DFT results

Compound, Symmetry, Method, V/N [Å3/atom]
orthorhombic La₃YSi₄, #38, r²SCAN, 24.9
orthorhombic Ti₃InO, #63, MACE-MPA-0 (machine-learned potential), 14.8
monoclinic Mg₂GeS₂Te, #8, GGA-PBEsol, 20.6
monoclinic Sr₃STeSe, #10, PBEsol+D3(BJ), 29.7
monoclinic AuAg₃, #12, PET-OMat-S (machine-learned potential), 17.8
tetragonal BaPt₂Ga₂, #129, GGA-PBEsol, 20.5
monoclinic Sb₈Se₃, #12, r²SCAN+rVV10, 29.3
trigonal VTaCSe₂, #156, r²SCAN+D3(BJ), 16.0
Zr2N2Se, P63/mmc, HSE, 15.1
trigonal Sc₄TiMnNi₆, #164, SCAN+rVV10, 14.2
CdAlAsS, R3m, GGA-PBEsol, 23.5
TiNb5Ta2C6, Amm2, PET-OMAD-S (machine-learned potential), 12.2
HgZn2Cd2STe4, C2, GAM, 33.0
tetragonal PdCu₂, #139, r²SCAN, 12.6
FeCo2, P-3m1, GGA-PBEsol, 10.8
tetragonal PrIr₂Ge₂, #129, MACE-MPA-0 (machine-learned potential), 18.8